First-principles data

amorphous HfO₂ with 6.7 OH groups/nm², Si atom (bonded to 3 C and Cl) of intact adsorbed SiMe3Cl, coverage 0.84 per nm²; r2SCAN ΔSCF on r2SCAN+rVV10 geometries (remark: not checked against measurements; one small patch, and a learned potential made the glass); Si 2p3/2 core-electron binding energy shift (ΔCEBE) from the Si site with 3 C and one Cl as bonded neighbours in an isolated SiMe3Cl molecule -0.70 eV; initial-state part of the Si 2p3/2 shift (relative to Si bonded to 3 C and Cl in gaseous SiMe3Cl) 0.32 eV; final-state (screening) part of the Si 2p3/2 shift (relative to Si bonded to 3 C and Cl in gaseous SiMe3Cl) -1.02 eV
α-cristobalite SiO2(101) with 4.9 single silanols per nm², Si atom (in C4H11O2Si; bonded to 2 O and C, and to O of the surface) of the adsorbed product of the step O-Si(nPr)(OMe)2* + H2O → O-Si(nPr)(OH)(OMe)* + MeOH (earlier: Si(nPr)(OMe)3 binds at O-H and loses OMe as MeOH), coverage 0.61 per nm²; PBEsol ΔSCF on r2SCAN+rVV10 geometries (remark: not checked against measurements; the product may have lower forms); core-level Si 2p3/2 binding-energy shift (relative to Si bonded to 3 O and C in gaseous Si(nPr)(OMe)3) 0.60 eV
bare a-InGaZnO₄, Si atom (bonded to 3 Cl and Si, and to O of the surface) of intact adsorbed Si2Cl6, coverage 0.86 per nm²; PBEsol ΔSCF on r2SCAN+rVV10 geometries (remark: not checked against measurements; one small patch, and a learned potential made the glass; at best metastable, as a reacted form is lower); Si 2p3/2 BE shift (reference: Si attached to Si and 3 Cl in Si₂Cl₆ vapor) -0.65 eV
bare (110)-oriented molybdenum surface, Si atom (in SiH; bonded to H, and to 4 Mo of the surface) of reacted SiH4 (split into SiH (on Mo) and 3 × H (on Mo)), coverage 0.89 per nm²; r2SCAN ΔSCF on r2SCAN+rVV10 geometries (remark: not checked against measurements; other products may be lower); ΔE_B(Si 2p3/2) relative to Si bound to 4 H in SiH₄(g), with the adsorbate-free work function φ added to the Fermi-referenced E_B -3.56 eV; initial-state Si 2p3/2 binding energy shift (vs. Si bound to 4 H in gaseous SiH₄, work function of the adsorbate-free surface added) 0.62 eV; core-hole screening part of ΔE_B(Si 2p3/2) relative to Si coordinated by 4 H in SiH₄(g), with the adsorbate-free work function Φ added -4.18 eV
hydroxylated α-Al2O3(0001), with 15.3 bridging OH per nm², Si atom (bonded to 2 F, and to O of the surface) of intact adsorbed SiF2, coverage 0.73 per nm²; HSE06 ΔSCF on r2SCAN+rVV10 geometries (remark: not checked against measurements); E_B(Si 2p3/2) − E_B(Si 2p3/2 of Si bonded to 2 F in gas-phase SiF₂) -4.09 eV
bare Ru(0001), Si atom (in SiH; bonded to H, and to 3 Ru of the surface) of reacted SiH4 (split into SiH (on Ru) and 3 × H (on Ru)), coverage 0.99 per nm²; r2SCAN ΔSCF on r2SCAN+rVV10 geometries (remark: not checked against measurements; other products may be lower); ΔE_B(Si 2p3/2) relative to Si bound to 4 H in SiH₄(g), with the adsorbate-free work function φ added to the Fermi-referenced E_B -2.88 eV; initial-state Si 2p3/2 binding energy shift (vs. Si bound to 4 H in gaseous SiH₄, work function of the adsorbate-free surface added) 1.08 eV; core-hole screening part of ΔE_B(Si 2p3/2) relative to Si coordinated by 4 H in SiH₄(g), with the adsorbate-free work function Φ added -3.96 eV
amorphous Si₃N₄ bearing 4.3 NH₂ groups and 4.3 NH groups per square nanometer, Si atom (bonded to 4 F, and to N of the surface) of intact adsorbed SiF4, coverage 0.86 per nm²; HSE06 ΔSCF on r2SCAN+rVV10 geometries (remark: not checked against measurements; one small patch, and a learned potential made the glass; the surface is metastable, as it has a lower form; at best metastable, as a reacted form is lower); E_B(Si 2p3/2) − E_B(Si 2p3/2 of Si bonded to 4 F in gas-phase SiF₄) -3.69 eV
bare RuAl(110), Si atom (in SiH; bonded to H, and to 2 Ru of the surface) of reacted SiH3Cl (split into SiH (on Ru), 2 × H (on Ru) and Cl (on Al and Ru)), coverage 1.00 per nm²; PBEsol ΔSCF on r2SCAN+rVV10 geometries (remark: not checked against measurements; other products may be lower); ΔBE(Si 2p3/2) vs. Si bonded to 3 H and Cl in SiH₃Cl(g) (adsorbate-free surface work function added) -3.86 eV
clean C54-TiSi₂(001), Si atom (bonded to 2 H and 2 I) of intact adsorbed SiH2I2, coverage 0.64 per nm²; RPBE ΔSCF on r2SCAN+rVV10 geometries (remark: not checked against measurements; the thin slab distorts; the surface is metastable, as it has a lower form; at best metastable, as a reacted form is lower); chemical shift of the silicon 2p3/2 binding energy relative to Si with 2 H and 2 I neighbours in SiH₂I₂ vapour, with the surface's pre-adsorption work function added -3.17 eV
Si(100)-(2×1) with two Cl atoms per dimer, one at each end, Si atom (in SiH3; bonded to 3 H, and to Si of the surface) of reacted Si2H6 (split into ClH3Si (with Cl from the slab, with no bond to the surface) and SiH3 (on Si)), coverage 0.85 per nm²; HSE06 ΔSCF on r2SCAN+rVV10 geometries (remark: not checked against measurements; other products may be lower); Si 2p3/2 BE shift (reference: Si attached to Si and 3 H in Si₂H₆ vapor) -1.22 eV
CoSi₂(111) without adsorbates, its outer trilayer consisting of one Co plane between two Si planes, Si atom (bonded to 2 Cl, and to Co and Si of the surface) of intact adsorbed SiCl2, coverage 0.91 per nm²; PBEsol ΔSCF on r2SCAN+rVV10 geometries (remark: not checked against measurements); ΔE_B(Si 2p3/2) relative to Si bound to 2 Cl in SiCl₂(g), with the adsorbate-free work function φ added to the Fermi-referenced E_B -3.27 eV
bare (111)-oriented copper surface, Si atom (bonded to 3 H and N) of intact adsorbed trisilylamine, coverage 1.14 per nm²; RPBE ΔSCF on r2SCAN+rVV10 geometries (remark: not checked against measurements); ΔBE(Si 2p3/2) vs. Si bonded to 3 H and N in SiH₃(NSi₂H₆)(g) (adsorbate-free surface work function added) -1.38 eV